Computed values

1. clean copper (111) surface, ordered monolayer of the carboxylic acid C13H10O2 (R-COOH → RCOO* + ½ H2, R = biphenyl-4-yl), 5.21 molecules per nm², 2 per cell: rev-vdW-DF2 (remark: this kind of calculation missed its lab check; such tilts were far too large) mean tilt of the tails from the surface normal 4.5 degrees
2. pristine m-HfO2(-111), ordered monolayer of the thiol C11H24OS (R-SH → RS* + H*, R = 11-hydroxyundecyl, H* on a surface anion), 4.58 molecules per nm², 2 per cell: rev-vdW-DF2 (remark: this kind of calculation missed its lab check; such tilts were far too large; protons moved, so the layer isn't quite the equation's product) mean tilt of the tails from the surface normal 41 degrees
3. bare Co(0001), ordered monolayer of the carboxylic acid C13H26O2 (R-COOH → RCOO* + ½ H2, R = dodecyl), 5.44 molecules per nm², 2 per cell: rev-vdW-DF2 (remark: this kind of calculation missed its lab check; such tilts were far too large) mean tilt of the tails from the surface normal 24 degrees
4. H–Si(100)-2×1 (two H per dimer, one on each Si), ordered monolayer of the alkyne C12H5F17 (Si-H* + R-C≡CH → Si-CH=CHR*, R = 1H,1H,2H,2H-perfluorodecyl), 2.26 molecules per nm², 2 per cell: rev-vdW-DF2 (remark: this kind of calculation missed its lab check; such tilts were far too large) mean tilt of the tails from the surface normal 54 degrees
5. hydroxylated α-Al2O3(0001) (15.3 bridging OH/nm²), ordered monolayer of the aminosilane C22H49NSi (O-H* + R-SiMe2(NMe2) → O-SiMe2R* + HNMe2, R = octadecyl), 2.04 molecules per nm², 2 per cell: rev-vdW-DF2 (remark: this kind of calculation missed its lab check; such tilts were far too large) mean tilt of the tails from the surface normal 66 degrees
6. pristine m-WO3(001), ordered monolayer of the sulfonic acid C10H5F17O3S (R-SO3H → RSO3* + H*, R = 1H,1H,2H,2H-perfluorodecyl, H* on a surface anion), 3.69 molecules per nm², 2 per cell: rev-vdW-DF2 (remark: this kind of calculation missed its lab check; such tilts were far too large; protons moved, so the layer isn't quite the equation's product) mean tilt of the tails from the surface normal 17 degrees